DFT results

r2SCAN, of the electrons alone, at long wavelengths run on wurtzite LiF in P63mc finished: refractive index = 1.353, linear birefringence = 0.004 [experiment: LiF (Fm-3m): refractive index = 1.392 (at 632.8 nm)]
r2SCAN, of the electrons alone, at long wavelengths run on Rb4WRe2O12 in P-3m1 finished: refractive index = 1.595, linear birefringence = 0.025
r2SCAN, of the electrons alone, at long wavelengths run on SnGe2N4 in Fd-3m finished: refractive index = 2.623, linear birefringence = 0.000
r2SCAN, of the electrons alone, at long wavelengths run on thortveitite-type Cd2V2O7 finished: refractive index = 2.067, linear birefringence = 0.047